Computed values

* RhTeI (space group P3m1): DFT-HSE06 calculated direct band gap 1.35 eV, calculated Eg^SOC 0.40 eV
* NbLiF6 (space group R-3, rhombohedral): DFT-r2SCAN calculated direct band gap 6.17 eV
* layered LiCrO2 (space group R-3m): DFT-HSE06 calculated direct band gap 5.01 eV
* ε-Bi2O3 (space group Pccn): DFT-HSE06 calculated direct band gap 3.32 eV; vs experimental value: Bi2O3 (β, tetragonal, P-421c): band gap = 2.58 eV
* FeNaF4 (space group C2, monoclinic): r²SCAN+rVV10 calculated direct band gap 1.89 eV
* Bi2Cs3Br9 (space group R32, rhombohedral): DFT-HSE06 calculated direct band gap 4.31 eV; vs experimental value: Bi2Cs3Br9 (P-3m1): band gap = 2.54 eV (undoped)
* InRbSe2 (space group C2/c, monoclinic): r²SCANh calculated direct band gap 2.92 eV, ρ_calc 4.19 g/cm^3, ΔE vs. competing phases 49 meV/atom
* CrK2Cl4 (space group P4/mmm, tetragonal): r²SCAN+rVV10 calculated direct band gap 2.72 eV
* Cr3CsO8 (space group P-3m1, trigonal): DFT-HSE06 calculated direct band gap 3.38 eV, ρ_calc 3.31 g/cm^3
* WLuN3 (space group R3c, rhombohedral): DFT-HSE06 calculated direct band gap 2.62 eV
* Sr2K2NCl3 (space group R-3m, rhombohedral): DFT-HSE06 calculated direct band gap 2.75 eV
* HgGa2GeP4 (space group I-4): DFT-r2SCAN calculated direct band gap 0.82 eV